Q: What does r2SCAN meta-GGA give for AcNiO3 (space group Pm-3m)?
A: The mean surface energy of the equilibrium shape is 1.51 J/m², the flatness of the equilibrium shape is 1, the elongation of the equilibrium shape is 1, the sphericity of the equilibrium shape is 0.97 and the formation energy of a 5 nm particle is -2.344 eV per atom.

Task: estimate the r2SCAN+rVV10 result for Mg<sub>2</sub>CdTe<sub>3</sub> (space group Cc).
Answer: energy of formation -0.86 eV/atom

Task: estimate the r2SCAN meta-GGA result for Ca3La2Sb3O14 (space group C2/m).
Answer: energy of formation -2.60 eV/atom

Q: What does r2SCAN meta-GGA give for Tm<sub>8</sub>Ni<sub>3</sub>Pt<sub>21</sub> (space group Fm-3m)?
A: The density is 17.81 g/cm³, the energy above competing phases is 25 meV/atom and the states at Fermi level is 0.70 per eV per atom.

Q: What does r2SCAN meta-GGA give for a (100)-oriented surface of LaWN<sub>3</sub> (space group Pna2<sub>1</sub>)?
A: The surface energy is 1.55 J/m2.

Task: estimate the r2SCAN meta-GGA result for a (001)-oriented surface of PdAu (space group I4<sub>1</sub>/amd).
Answer: surface energy 1.48 J/m2

Task: estimate the r2SCAN meta-GGA result for MnRhPdIn (space group P2<sub>1</sub>/m).
Answer: shear modulus 58 GPa and Young's modulus 154 GPa

Task: estimate the HSE06 hybrid DFT result for ZnBeAsN3 (space group Cc).
Answer: net moment 0.00 μB/atom

Task: estimate the DFT (PBEsol) result for La<sub>5</sub>RhTe<sub>4</sub> (space group P4/nmm).
Answer: volume 31.5 Å³/atom

Q: What does r2SCAN meta-GGA give for NaCrTiO4 (space group P21/c)?
A: The largest atomic moment is 2.39 μB, the magnetisation is 0.00 T and the lead of parallel spins over the best other order is -2 meV per magnetic atom.

Task: estimate the r2SCAN meta-GGA result for HfRu<sub>8</sub>Si<sub>7</sub> (space group R3).
Answer: bulk modulus 215 GPa

Task: estimate the HSE06 hybrid DFT result for Ba<sub>4</sub>CuNiTi<sub>2</sub>O<sub>12</sub> (space group Cm).
Answer: calculated band gap 1.76 eV

Q: What does r2SCAN meta-GGA give for a (11-20)-oriented surface of Hf<sub>2</sub>Ru<sub>5</sub>Ga<sub>2</sub> (space group P-3m1)?
A: The work function is 4.47 eV.

Q: What does r2SCAN meta-GGA give for the (001) surface of YZrNi2 (space group Pmn21) (no spin)?
A: The surface energy is 1.57 J/m2.

Q: What does r2SCAN+rVV10 give for Ag<sub>3</sub>VS<sub>4</sub> (space group I-42m)?
A: The density is 4.79 g/cm³, the energy above competing phases is 12 meV/atom and the cohesive energy is 3.80 eV/atom.

Task: estimate the r2SCAN+rVV10 result for LiW<sub>4</sub>Si<sub>9</sub>P<sub>15</sub> (space group P-3m1).
Answer: shear modulus 37 GPa and Young's modulus 91 GPa

Task: estimate the r2SCAN meta-GGA result for a (001)-oriented surface of W<sub>6</sub>GaSi (space group Pmma) (remark: on (001), next to Ga and Si).
Answer: energy of H2's fragments side by side in r2SCAN -0.90 eV

Q: What does r2SCAN+rVV10 give for the (010) surface of Cs2PtGe2 (space group Cmcm) (remark: perhaps lowered by a distortion)?
A: The surface energy is 0.34 J/m2.

Q: What does r2SCAN+U give for KBaCu<sub>3</sub>O<sub>6</sub> (space group Cmcm)?
A: The mean surface energy of the equilibrium shape is 0.41 J/m², the share of the equilibrium shape on its main form of face is 71 %, the flatness of the equilibrium shape is 1.47, the sphericity of the equilibrium shape is 0.72 and the formation energy of a 5 nm particle is -1.216 eV per atom.

Q: What does r2SCAN+rVV10 give for the (100) surface of CsRbSc2O4 (space group P4mm)?
A: The surface energy is 0.83 J/m2.

Q: What does r2SCAN meta-GGA give for TiPtAl (space group Pnma) (spin-unpolarized)?
A: The energy of formation is -0.96 eV/atom.

Task: estimate the r2SCAN meta-GGA result for CsIr<sub>2</sub>As<sub>2</sub> (space group I4/mmm).
Answer: surface energy of the lowest termination of the easiest face 0.32 J/m² and work function of the lowest termination of the easiest face 1.45 eV

Task: estimate the HSE06 hybrid DFT result for Zn<sub>7</sub>TlInGe<sub>7</sub>As<sub>16</sub> (space group P1).
Answer: energy of formation -0.20 eV/atom

Q: What does r2SCANh give for Lu<sub>4</sub>Ta<sub>11</sub>ReO<sub>36</sub> (space group P1)?
A: The calculated band gap with spin-orbit coupling is 1.51 eV, the density is 9.14 g/cm³ and the energy above competing phases is 19 meV/atom.

Task: estimate the r2SCAN+rVV10 result for Ra<sub>2</sub>Bi<sub>2</sub>O<sub>7</sub> (space group Imma).
Answer: shear modulus 53 GPa and Young's modulus 138 GPa

Q: What does r2SCAN meta-GGA give for Mg<sub>2</sub>Pt<sub>3</sub>O<sub>8</sub> (space group R-3m)?
A: The calculated band gap is 0.76 eV.

Q: What does r2SCAN meta-GGA give for Sc<sub>2</sub>TiO<sub>5</sub> (space group Cmc2<sub>1</sub>)?
A: The energy of formation is -3.68 eV/atom.

Q: What does r2SCAN meta-GGA give for the (110) surface of EuB2O4 (space group Pccn)?
A: The surface energy is 0.55 J/m2.

Q: What does r2SCAN meta-GGA give for a (100)-oriented surface of CoNiSi<sub>2</sub> (space group P2<sub>1</sub>) (spin-unpolarized)?
A: The work function is 4.82 eV.

Q: What does r2SCAN meta-GGA give for Ra<sub>2</sub>Hf<sub>6</sub>N<sub>9</sub> (space group P-31m)?
A: The net moment is 0.00 μB/atom.

Q: What does r2SCAN meta-GGA give for RbSrAuTe (space group P4/mmm)?
A: The density is 5.26 g/cm³, the energy above competing phases is 191 meV/atom and the cohesive energy is 3.13 eV/atom.

Task: estimate the r2SCAN meta-GGA result for ScZr<sub>3</sub>O (space group Pm-3m).
Answer: energy of formation -1.15 eV/atom